Within r2SCAN, an O atom (bonded to 1 In and 3 Zn; 3.08 Å from the defect) at an O vacancy (charge 0; the missing O was bonded to 1 In and 3 Zn; nearest metals Zn at 1.5 Å, Zn at 1.5 Å, In at 2.1 Å, Zn at 2.5 Å and Zn at 3.0 Å) in amorphous indium-zinc oxide (1:3 In:Zn) (remark: not checked against measurements; a learned potential made the glass; it may ionize in a larger cell; with the core hole its sign may differ) is found to have an initial-state chemical shift of the O 1s binding energy from its mean in the defect-free film of -0.08 eV and an initial-state O 1s core-level binding energy shift relative to the same atom in the defect-free structure of -0.06 eV.